Calculated properties

| crystal | symmetry | case | theory | result |
|---|---|---|---|---|
| FLi2O2Rh | No. 164 | neutral Li monovacancy, 54-atom cell | GAM | cell spin magnetic moment 1 Bohr magnetons; maximum site-projected spin moment 0.108 Bohr magnetons |
| AsGaRa(11-20) surface | No. 156 | 13.1 Å film | HISS | conduction band minimum below the vacuum level 2.7 eV |